First-principles data

Compound	Space group	Theory	Computed energy band gap [eV]
high-temperature BaSiO$_{3}$	-	r2SCAN	5.3
ScBi$_{3}$S$_{6}$	R$\bar{3}$	HSE06	2.3
Sn$_{2}$HfY$_{2}$Pb$_{6}$Te$_{13}$	P$\bar{1}$	DD-RSH-CAM with spin-orbit coupling	0.9
Zr3Os2Cd2	I4/mmm	PBEsol	0.0
ordered K$_{0.5}$Na$_{0.5}$AlTeS	P$\bar{1}$	r2SCAN+rVV10	2.8
MoNb$_{11}$Ga$_{3}$MnO$_{36}$	P1	HSE06	2.8
Ta$_{15}$MnO$_{41}$	C2	r2SCAN	0.0
LaRbGeO$_{4}$	Pnma	HSE06	5.2